Calculated properties

Q: What does HSE06-D3(BJ)//r2SCAN+rVV10 give for the reaction Al-O-H* + SiCl4 → Al-O-SiCl3* + HCl (next cycle's ligand exchange; following O-H* + AlMe3 → O-AlMe2* + CH4 and then O-AlMe2* + H2O → O-AlMe(OH)* + CH4 and then O-AlMe(OH)* + H2O → O-Al(OH)2* + CH4; the grafted Al is bonded to one O and one OH of the surface) on (101) face of α-cristobalite (SiO2) bearing 4.9 single silanols (≡Si–OH) per square nanometre (computational cell spanning 1.63 nm^2) (remark: r2SCAN+rVV10 missed its lab check on barriers; a barrierless path may exist; the starting surface has a lower form)?
A: The activation energy from the adsorbed state is 0.37 eV, the transition-state energy relative to the separated reactants is -0.21 eV, the reverse barrier height measured from the adsorbed product state is 0.90 eV and the overall energy barrier including desorption (largest rise from any state to a subsequent one) is 0.37 eV.

Task: estimate the r2SCAN+rVV10 result for the ligand transfer F* + In(CH3)3 → CH3* + InF(CH3)2, which hands CH3 to a top Hf atom (originally bonded to 5 F and 3 O) on fluorine-terminated m-HfO2(-111) with a F surface density of 18.3 nm⁻² (in-plane supercell area: 1.31 nm2) (remark: this method missed its lab check on barriers; a barrierless path may exist; a lower path may exist; the starting site has a lower form; the surface is metastable, as it has a lower form).
Answer: activation energy from the adsorbed state 0.47 eV, transition-state energy relative to the separated reactants -0.17 eV and activation energy of the reverse reaction, measured from the adsorbed products 0.80 eV